First-principles data

HSE06 predicts that an Ag interstitial (Agᵢ) in low quartz (silica) (net spin moment: 1 μB for charge 0, 0 μB for charge -1, metastable defect configuration for charge -1) (remark: one charge is never the lowest (negative U)) has a (0/-1) charge transition level above the VBM of 5.89 eV and a (0/-1) charge transition level below the CBM of 1.93 eV.